Simulation summary

Task: estimate the HSE06-D3(BJ)//r²SCAN+rVV10 result for the reaction O-AsCl2* + H2O → O-AsCl(OH)* + HCl (co-reactant's ligand exchange; following O-H* + AsCl3 → O-AsCl2* + HCl; the grafted As is bonded to one O of the surface) on OH-terminated α-cristobalite SiO2(101) with 4.9 OH nm⁻² as single silanols (1.63 nm² surface cell).
Answer: lowest unoccupied level of the slab (after the step, with any gaseous product gone, relative to vacuum) -1.86 eV